Compound & Space group & Functional & Remark & ΔH$_f$ [eV per atom] \\
\hline
Sr$_3$CoC$_3$P$_3$ & P6$_3$/m, #176 & DFT (LDA) & doubtful: it includes the strain energy of another functional's geometry & -0.2 \\
BaIrAlO$_6$ & P312, #149 & r2SCAN+D3(BJ) & - & -1.9 \\